Computed values

Q: What does r2SCAN ΔSCF on r2SCAN+rVV10 geometries give for a surface Ru atom (bonded to 2 H and 9 Ru, and to N of the adsorbate; 0.1 Å above the adsorbate-free surface's top heavy atom; one of 2 alike) beside intact adsorbed NH2 on Ru(0001), with a full layer of H in fcc hollows (coverage 0.99 per nm²) (remark: at best metastable, as a reacted form is lower; a bond of the surface opens)?
A: The ruthenium 3d5/2 electron binding energy below the Fermi level after calibration against a single experimental peak is 280.00 eV, the XPS chemical shift of Ru 3d5/2 from the substrate component is 0.00 eV, the initial-state component of the Ru 3d5/2 binding energy shift with respect to the substrate line is 0.00 eV and the screening component of the substrate-referenced ruthenium 3d5/2 binding-energy shift is 0.00 eV.